Computed values

- TiN (100), bare, reaction RuCp2 → C10H9Ru* + H* (by C-H scission, with the H going to the surface's N; RuCp2 = bis(cyclopentadienyl)ruthenium) at a full inhibitor layer of butanal (bound by butanal → C4H7O* + ½ H2; 5.6 per nm²), less one molecule per cell,, 1.78 nm² cell: r²SCAN+rVV10 (remark: a spectator ligand has slipped on or left its metal; an unconfirmed saddle) q_B(reacting Ti, TS) from Bader charge analysis 1.91 e, q_B(reacting N, TS) from Bader charge analysis -1.70 e, q_B(reacting C, TS) from Bader charge analysis -0.46 e, q_B(reacting H, TS) from Bader charge analysis 0.40 e
- anatase TiO2(001) with 4.7 terminal OH groups per nm², hydroxylated, etch step *Ti + *OH + HF(g) + NH3(g) → *Ti-F + H2O(g) + NH3(g) (HF turning OH into H2O, with NH3 as the proton's relay), 1.28 nm² cell: r²SCAN+rVV10 (remark: the saddle covers only a later part of the step) Bader charge of the reacting Ti atom in the activated complex 2.40 e, Bader charge of the reacting O atom in the activated complex -1.25 e, Bader charge of the reacting F atom in the activated complex -0.78 e, Bader charge of the reacting N atom in the activated complex -1.14 e